crystal & symmetry & case & theory & displacement of the primary knock-on atom from its lattice site at 27.06 fs [angstrom] & displacement of the primary knock-on atom from its lattice site at 39.56 fs [angstrom] & displacement of the primary knock-on atom from its lattice site at 58.59 fs [angstrom] & displacement of the primary knock-on atom from its lattice site at 86.89 fs [angstrom] & displacement of the primary knock-on atom from its lattice site at 132.47 fs [angstrom] & displacement of the primary knock-on atom from its lattice site at 195.63 fs [angstrom] \\
\hline
gallium nitride (GaN) & P6₃mc & PKA on the N sublattice, wurtzite, PKA bonded to 4 Ga, 192-atom supercell at 0 K, recoil direction [-1 0.57 0.43 0.55], 33° from the direction to a bonded neighbor, impact parameter 1.1 Å with the Ga atom 1.6 Å ahead, single trajectory at a PKA energy of 17.2 eV & r2SCAN molecular dynamics & 2.26 & 2.58 & 3.10 & 3.97 & 4.27 & 4.08 \\